Q: What does HSE06 give for Li on Zn's site in InGaZnO4 (P2/m) (Ga and Zn ordered in rows, charge +1, spin 1, about C1 symmetry, nucleus: Ga with 5 O at 1.85 to 2.10 Å, 1.98 Å from the atom with the most spin, mean of 2 alike) (remark: the isotropic part lacks core polarization)?
A: The gallium-69 hyperfine parameter along the principal axis of weakest coupling is -31.2 MHz, the middle principal value of A(⁶⁹Ga) by magnitude is -32.2 MHz and the largest-magnitude principal value of the ⁶⁹Ga hyperfine tensor is -33.2 MHz.

Q: What does HSE06 give for a nearest-neighbor Fe_Ga–V_N pair in wurtzite GaN (charge +2, spin 2, about Cs symmetry, nucleus: Ga with 4 N at 1.94 to 1.96 Å, 3.2 Å from the atom with the most spin, mean of 2 alike) (remark: the isotropic part lacks core polarization)?
A: The gallium-69 hyperfine parameter along the principal axis of weakest coupling is 10.9 MHz, the middle principal value of A(⁶⁹Ga) by magnitude is 11.7 MHz and the largest-magnitude principal value of the ⁶⁹Ga hyperfine tensor is 15.2 MHz.

Q: What does HSE06 give for a V_Ga center in monoclinic Ga2O3 (charge -1, spin 1, on the Ga site with 4 O at a mean 1.84 Å, about C2h symmetry, nucleus: Ga with 6 O at 1.97 to 2.03 Å, part of the defect, 3.72 Å from the atom with the most spin) (remark: the isotropic part lacks core polarization)?
A: The gallium-69 hyperfine parameter along the principal axis of weakest coupling is -1.07 MHz, the middle principal value of A(⁶⁹Ga) by magnitude is -2.18 MHz and the largest-magnitude principal value of the ⁶⁹Ga hyperfine tensor is -2.22 MHz.